First-principles data

Hf2Ag (I4/mmm); DFT-PBEsol; density of states within about 0.2 eV of the Fermi energy 0.418 states/eV per atom; Fermi velocity averaged over the Fermi surface 4.696 10⁵ m/s